We ran r²SCAN on SnSi3O8 [C2] (remark: doubtful) and found that its mh* (harmonic average over directions) is 4.825 mₑ.
We ran r²SCAN on CaVAsO6 [Cm] (+0.5% biaxial strain in the (001) plane) (remark: doubtful) and found that its mh* (harmonic average over directions) is 6.749 mₑ.